Computed values

Compound, Case, Functional, Remark, Result
clean GaSb(110), "etch step (*Sb)2(*SbCl)GaCl → the surface without it + GaCl(g) (GaCl leaving; once the site has reacted with 1 Cl2), 1.58 nm² cell", rev-vdW-DF2//r2SCAN+rVV10, not checked against measurements, ΔE to the separated products 1.41 eV; energy of the desorbed gaseous product relative to its adsorbed state 0.82 eV
decomposition of surface-bound HCOOH to surface-bound COOH and H on Ru(0001) with 5.9 coadsorbed O atoms per nm², 1.02 nm² cell, optB88-vdW//rev-vdW-DF2, not checked against measurements, ΔE_rxn (species adsorbed separately) 0.06 eV
dissociation step *CH₂CCHC → *CH₂C + *CHC on C/Ir(111) with 3.9 C atoms per nm² already on the surface, 1.03 nm² cell, RPBE//rev-vdW-DF2, "not checked against measurements; the layer rearranges into a higher form than its reference, and a lower one may exist; the search may have missed a lower arrangement of the layer", ΔE_rxn (species adsorbed separately) 0.57 eV
glassy ZnSnO₃, "reaction Sn-O + H2O → Sn-OH + H-O of one molecule with one Sn-O bond, at one 2.02 Å bond picked for a low transition state, with the attacked Sn bonded to 5 O, and the leaving O to 1 Zn and 2 Sn at angles of 117° and 141° to the bond", r2SCAN on r2SCAN+rVV10 geometries, the same calculation in r2SCAN+rVV10 missed its lab check on reaction energies; a learned potential made the glass; other bonds change too; the search is unsure in glasses with a metal; the energy may include a settling of the glass, E(product) − E(empty glass) − E(free molecule) 0.22 eV
Ni(111) + 1.2 F nm⁻² (terrace), "etch step *Ni + *F → NiF(g) (the Ni is an adatom, and takes F from the terrace), 0.83 nm² cell", RPBE//r2SCAN+rVV10, not checked against measurements, "reaction energy to the adsorbed products, before desorption -0.26 eV"
elementary step SiH₃SiHSiH₃(ad) → SiH₃SiH(ad) + SiH₃(ad) on TiSi(210) terminated by Si atoms (axis order b < c < a), -, optB88-vdW//rev-vdW-DF2, not checked against measurements; an adsorbate has partly split, ΔE_rxn (species adsorbed separately) 0.21 eV
surface reaction Al(CH₃CH(CH₂)CH₃)(ads) + H(ads) → Al(ads) + CH₃CH(CH₃)CH₃(ads) on RuAl(110) with Al/Ru termination, -, optB88-vdW//rev-vdW-DF2, this method puts whole depositions too far uphill, ΔE_rxn (species adsorbed separately) 0.20 eV
reaction SiH* → H* + Si* on Si/Ti-terminated Ti5Si3(0001), -, optB88-vdW//rev-vdW-DF2, not checked against measurements; the program warned about an electronic state, ΔE_rxn (species adsorbed separately) -0.88 eV
elementary step Ti(CH₃)Cl₃(ads) + SiCl₃(ads) → Ti(CH₃)Cl₂(ads) + SiCl₄(ads) on Si-terminated C49 TiSi₂(021) (a < c < b axis setting), -, RPBE//rev-vdW-DF2, "this method puts whole depositions too far uphill; an adsorbed state has a lower form, perhaps behind a barrier; the surface itself rearranges", ΔE_rxn (species adsorbed separately) 0.15 eV
the reaction NiHCl* + H* → NiCl* + H2* on Al-terminated NiAl(100), -, optB88-vdW//rev-vdW-DF2, this method puts whole depositions too far uphill, ΔE_rxn (species adsorbed separately) 1.21 eV
bare Co(0001), "reaction Me* + H* → CH4 (ligand's removal by adsorbed hydrogen; following CH4 → Me* + H*), 0.84 nm² cell", rev-vdW-DF2//r2SCAN+rVV10, not checked against measurements, "reaction energy including product desorption 0.18 eV; reaction energy to the adsorbed products, before desorption 0.07 eV; energy needed to release the adsorbed product into the gas phase 0.11 eV"
the reaction SiH2I2* → SiHI2* + H* on Si-terminated tetragonal WSi2(112) precovered with 5.6 I per nm², 1.24 nm² cell, optB88-vdW//rev-vdW-DF2, "not checked against measurements; the surface itself rearranges; the layer rearranges into a higher form than its reference, and a lower one may exist; the layer has a lower arrangement that the search missed; may include a further rebuilding of the surface", ΔE_rxn (species adsorbed separately) 0.45 eV
hydrogenated amorphous carbon (a-C:H) with 36% H (modelled as C96H54), "reaction C=C + NH3 → C(NH2)-CH of one molecule with one C=C bond, at one 1.35 Å bond picked as typical, with the attacked C bonded to 3 C, and the double bond's other C to 1 H and 2 C at angles of 120° and 124° to the bond", r2SCAN+rVV10, this method missed its lab check on reaction energies; the glass is a bond-switching model, E(product) − E(empty glass) − E(free molecule) 0.73 eV
otherwise H-covered InN(000-1), "reaction C2H5* + H* → C2H6(g) (recombinative desorption) at two neighbouring top atoms (N-C2H5 and N-H), H on three top atoms in four, 1.30 nm² cell", r2SCAN+rVV10, not checked against measurements; its electronic state is in doubt, "reaction energy to the adsorbed products, before desorption 3.51 eV; energy needed to release the adsorbed product into the gas phase 0.27 eV"
elementary reaction Ta(CH₃)₃(NH)Cl₂* + H* → Ta(CH₃)₂(NH)Cl₂* + CH₄* on ε-TaN(10-11) with N termination, -, optB88-vdW//rev-vdW-DF2, this method puts whole depositions too far uphill, ΔE_rxn (species adsorbed separately) -0.93 eV
silicon-rich amorphous SiN:H containing 13 at.% hydrogen (modeled as Si₅₂N₅₆H₁₆), "reaction Si-H + HBr → Si-Br + H2 of one molecule with one Si-H bond, at one 1.5 Å bond picked for a low transition state and for a low product, with the attacked Si bonded to 1 H, 2 N and 1 Si, and the leaving H to 1 Si", PBE0-D3(BJ) on r2SCAN+rVV10 geometries, the same calculation in r2SCAN+rVV10 missed its lab check on reaction energies; the glass is a bond-switching model, overall reaction energy from the separated molecule and glass to the reacted glass and gaseous by-product (negative if exothermic) -1.40 eV
reaction (Cp)* → cyclo[CCHCHCHCH]* + H* on Mo/N-terminated β-Mo2N(001), -, RPBE//rev-vdW-DF2, not checked against measurements, ΔE_rxn (species adsorbed separately) -0.14 eV
(111) surface of germanium with one H atop every top-layer Ge atom, "etch step (*Ge)3GeBr + Br2(g) → (*Ge)2GeBr2 + *GeBr (Br2 breaking the Ge-Ge back bond), 1.25 nm² cell", RPBE//r2SCAN+rVV10, "not checked against measurements; a ligand bridges two atoms, which the equation doesn't show; other bonds change too", reaction energy with the separated reactants as the zero of energy 0.83 eV
the reaction NH2* → NH* + H* on Al/Cu-terminated θ-CuAl2(101), -, rev-vdW-DF2, not checked against measurements, ΔE_rxn (species adsorbed separately) 0.02 eV
glassy InGaZnO₄, "reaction Ga-O + NH3 → Ga-NH2 + H-O of one molecule with one Ga-O bond, at one 1.84 Å bond picked as typical, with the attacked Ga bonded to 4 O, and the leaving O to 2 Ga and 1 Zn at angles of 111° and 113° to the bond", rev-vdW-DF2 on r2SCAN+rVV10 geometries, the same calculation in r2SCAN+rVV10 missed its lab check on reaction energies; a learned potential made the glass; other bonds change too; the search is unsure in glasses with a metal; the attacked bond doesn't fully break, E(product) − E(empty glass) − E(free molecule) 2.06 eV
amorphous SnO2, "reaction Sn-O + H2 → Sn-H + H-O of one molecule with one Sn-O bond, at one 2.03 Å bond picked as typical, with the attacked Sn bonded to 6 O, and the leaving O to 3 Sn at angles of 107° and 127° to the bond", PBE0-D3(BJ) on r2SCAN+rVV10 geometries, the same calculation in r2SCAN+rVV10 missed its lab check on reaction energies; a learned potential made the glass; other bonds change too; the search is unsure in glasses with a metal; reducing the cations instead may be far more favourable; the attacked bond doesn't fully break, E(product) − E(empty glass) − E(free molecule) 1.05 eV
glassy Y₂Si₂O₇, "reaction Si-O + HF → Si-F + H-O of one molecule with one Si-O bond, at one 1.64 Å bond picked for a low transition state, with the attacked Si bonded to 4 O, and the leaving O to 1 Si and 2 Y at angles of 106° and 147° to the bond", r2SCAN on r2SCAN+rVV10 geometries, the same calculation in r2SCAN+rVV10 missed its lab check on reaction energies; a learned potential made the glass; other bonds change too; the search is unsure in glasses with a metal; the molecule splits at another bond first, E(product) − E(empty glass) − E(free molecule) -0.36 eV
dissociation of adsorbed CCHCHCHCO into adsorbed CCHCHCHC and O on Rh(100), -, r2SCAN+rVV10//rev-vdW-DF2, not checked against measurements, ΔE_rxn (species adsorbed separately) -0.23 eV
reaction Pt(CH3)3(Cp)* → Pt(CH3)2(Cp)* + CH3* on Pt(111), -, rev-vdW-DF2, "this method puts whole depositions too far uphill; an adsorbate's ring lies on the surface, and has nearly left its metal", ΔE_rxn (species adsorbed separately) -2.21 eV